Computed values

Compound; Space group; Functional; Remark; Formation enthalpy [eV/atom]
AlN4Y3; P3m1; WC; doubtful: it includes the strain energy of another functional's geometry; -1.67
Cd2SeSn2Te3; P4/mmm; DFT-PBE; -; -0.32
As2Ni2Sr; I4/mmm; DFT-PBE; -; -0.67
NaLiNbO2; P3m1; vdW-DF-cx; -; -1.84
SnGeSiS6; Cc; DFT-PBE; -; -0.39
GePd2Si; P4/mmm; DFT-PBE; -; -0.28
Al2LiRh; Fm-3m; SCAN; -; -0.87
ZrNb2N3; P-3m1; PET-OMat-S (machine-learned potential); -; -1.22